Computed values

With r2SCAN+rVV10, we obtain for a neutral Sn atom on In's site in clean InN(0001)-(2×2) surface with In adatoms (cell cross-section 1.30 nm² parallel to the surface) (remark: the polar slab has an unscreened field) a mean length of the Sn atom's bonds to the host (in an adatom's place) of 2.82 Å, a mean length of the Sn atom's bonds to the host (in the top atomic layer (a site that bears an adatom)) of 2.35 Å, a mean distance from Sn in the third atomic layer to its bonded host neighbours of 2.08 Å and a mean host–Sn bond length, layer 5 of 2.08 Å.